DFT results

We ran GGA-PBE on ordered KCl0.5Br0.5 [P4/mmm, No. 123] (3 GPa) and found that its electron effective mass m* is 0.40 m_e.

When Gd3Co6Al2 [Im-3m, No. 229] is calculated with PBE+U, the largest single-site spin moment (m_max) is 7.040 μ_B.